DFT results

r²SCAN+rVV10 gives the band of the O-H stretch of weakly hydrogen-bonded OH bonded to Si (the lower in wavenumber of 2 such; one mode per cell) at the reacting site before the step O-H* + Ir(MeCp)(chd) → O-Ir(chd)* + MeCpH (chd = 1,3-cyclohexadiene) on α-cristobalite SiO2(101) with 4.9 single silanols per nm² (1.6 nm² cell) (remark: such values missed their lab check in r2SCAN+rVV10) a harmonic wavenumber of 3697 cm-1 and a harmonic wavenumber with D in place of H of 2693 cm-1.